Q: What does r²SCAN give for an unsupported Ø 1.2 nm nanowire with [100] axial orientation, made of TaP in I41md, no. 109 (24 atoms/cell, cell formula Ta12P12, competing magnetic solution, m_max = 0.4 μ_B, Σm_i = 0.17 μ_B) (remark: magnetic here, unlike the bulk, perhaps spuriously; functionals differ widely on its moments; not relaxed again in its lowest spin state)?
A: The energy per 24-atom cell relative to the spin state with moments of up to 0.63 μB summing to 0.4 μB is 0.028 eV.